Calculations on InAl3P2As2 (Amm2) (+2.4% uniaxial strain along [100]) with PET-OMat-S (machine-learned potential) yield an energy relative to the unstrained cell of 4.050 meV/atom and a uniaxial stress, positive in tension of 2.289 GPa.
Calculations on MgHgZnSe$_{3}$ (P3m1, No. 156) ((11$\bar{2}$0) biaxial strain, ε = -3%) with PET-MAD-S 1.6 (machine-learned potential) yield an energy relative to the unstrained cell of 11.73 meV/atom and a mean in-plane stress, positive in tension of -2.361 GPa.
Calculations on ScAlN2 (P3m1) (-1% biaxial strain in the (11-20) plane) with DFT (PBEsol) yield an energy relative to the unstrained cell of 1.772 meV/atom and a mean in-plane stress, positive in tension of -2.163 GPa.
Calculations on half-Heusler ZrCoBi (uniaxially strained by +2% along [110]) with r2SCAN meta-GGA yield an energy relative to the unstrained cell of 3.890 meV/atom and a uniaxial stress, positive in tension of 3.151 GPa.
Calculations on ordered CdS$_{0.25}$Se$_{0.75}$ (R3m, No. 160) ((0001) biaxial strain, ε = -2%) with r2SCAN meta-GGA yield an energy relative to the unstrained cell of 6.246 meV/atom and a mean in-plane stress, positive in tension of -1.805 GPa.
Calculations on orthorhombic barium disilicide (Pnma, No. 62) (uniaxially strained by -1% along [010]) with DFT (PBEsol) yield an energy relative to the unstrained cell of 0.483 meV/atom and a uniaxial stress, positive in tension of -0.558 GPa.
With r²SCAN+SOC, we obtain for gurimite (barium orthovanadate) ((0001) biaxial strain, ε = -0.5%) an energy relative to the unstrained cell of 0.321 meV/atom and a mean in-plane stress, positive in tension of -0.654 GPa.
Calculations on BeZnGe$_{2}$As$_{4}$ (I$\bar{4}$, No. 82) (+6.75% shear deformation between [100] and [001]) with r2SCAN meta-GGA yield an energy relative to the unstrained cell of 19.05 meV/atom and a shear stress of 4.283 GPa.
With DFT (PBEsol), we obtain for CaTlSbBr2Cl4 (C2) (-3% uniaxial strain along [001]) an energy relative to the unstrained cell of 0.879 meV/atom and a uniaxial stress, positive in tension of -0.287 GPa.
With PET-MAD-S 1.6 (machine-learned potential), we obtain for 2H-indium arsenide (uniaxially strained by +2% along [11$\bar{2}$0]) an energy relative to the unstrained cell of 2.573 meV/atom and a uniaxial stress, positive in tension of 1.446 GPa.
With PET-OMAD-S (machine-learned potential), we obtain for SnSi$_{5}$ (Imm2, No. 44) (uniaxially strained by -3% along [001]) an energy relative to the unstrained cell of 4.597 meV/atom and a uniaxial stress, positive in tension of -2.109 GPa.
With GFN1-xTB (tight binding), we obtain for ordered AlP$_{0.75}$As$_{0.25}$ (I$\bar{4}$2m, No. 121) (uniaxially strained by +2.4% along [001]) an energy relative to the unstrained cell of 2.497 meV/atom and a uniaxial stress, positive in tension of 1.599 GPa.
With r²SCAN+rVV10, we obtain for SnO (tin monoxide) (Pmn2$_{1}$, No. 31) ((001) biaxial strain, ε = -2%) an energy relative to the unstrained cell of 2.655 meV/atom and a mean in-plane stress, positive in tension of -1.130 GPa.
With DFT (PBEsol), we obtain for MgBe2SeS2 (Cc) (+2.4% uniaxial strain along [001]) an energy relative to the unstrained cell of 2.985 meV/atom and a uniaxial stress, positive in tension of 2.280 GPa.
With r2SCAN meta-GGA, we obtain for Sr$_{2}$CaSnTe$_{2}$Se$_{2}$ (P2/m, No. 10) (+2.4% shear deformation between [001] and [010]) an energy relative to the unstrained cell of 1.502 meV/atom and a shear stress of 0.620 GPa.
Calculations on B$_{2}$NP (Pmc2$_{1}$, No. 26) ((100) biaxial strain, ε = -2.4%) with r2SCAN meta-GGA yield an energy relative to the unstrained cell of 21.82 meV/atom and a mean in-plane stress, positive in tension of -17.09 GPa.
With DFT (PBEsol), we obtain for Ag$_{2}$Au$_{2}$SnPbO$_{4}$ (C2, No. 5) ((001) biaxial strain, ε = -0.5%) an energy relative to the unstrained cell of 0.178 meV/atom and a mean in-plane stress, positive in tension of -0.343 GPa.
With r2SCAN meta-GGA, we obtain for ordered Ac$_{2}$Se$_{1.5}$S$_{0.5}$Te (Cm, No. 8) (uniaxially strained by +0.5% along [010]) an energy relative to the unstrained cell of 0.112 meV/atom and a uniaxial stress, positive in tension of 0.206 GPa.
Calculations on L12 Fe$_{3}$Pt (Pm$\bar{3}$m, No. 221) ((111) biaxial strain, ε = -3%) with MACE-MPA-0 (machine-learned potential) yield an energy relative to the unstrained cell of 26.21 meV/atom and a mean in-plane stress, positive in tension of -11.66 GPa.
Calculations on InGaO$_{3}$ (Cmc2$_{1}$, No. 36) (uniaxially strained by +0.75% along [100]) with MACE-MPA-0+D3(BJ) (machine-learned potential) yield an energy relative to the unstrained cell of 0.391 meV/atom and a uniaxial stress, positive in tension of 1.304 GPa.
With PET-OMat-S (machine-learned potential), we obtain for Ni$_{5}$Al$_{3}$ (Cmmm, No. 65) (+2% equibiaxial strain in (100), other strain components zero) an energy relative to the unstrained cell of 10.11 meV/atom and a mean in-plane stress, positive in tension of 6.611 GPa.
With DFT-LDA, we obtain for Cd$_{2}$HgS$_{2}$Te (Imm2, No. 44) ((010) biaxial strain, ε = -1.5%) an energy relative to the unstrained cell of 3.237 meV/atom and a mean in-plane stress, positive in tension of -1.262 GPa.
With DFT (PBEsol), we obtain for C40 chromium disilicide ((0001) biaxial strain, ε = -1.5%) an energy relative to the unstrained cell of 7.702 meV/atom and a mean in-plane stress, positive in tension of -7.346 GPa.
With DFT-LDA, we obtain for ordered In$_{0.75}$Ga$_{0.25}$Te$_{0.5}$Se$_{0.5}$ (R3m, No. 160) (+2.25% shear deformation between [1$\bar{1}$00] and [11$\bar{2}$0]) an energy relative to the unstrained cell of 1.085 meV/atom and a shear stress of 0.518 GPa.